First-principles data

1. AlCOSc [R-3m, No. 166]: DFT-r2SCAN electron density of states mass 1.6 m_e, effective density of conduction states at 300 K 5e+19 per cm³, distance to the next conduction band 0.47 eV, hole mass 0.57 m_e, hole density of states mass 1.7 m_e, effective density of valence states at 300 K 5.6e+19 per cm³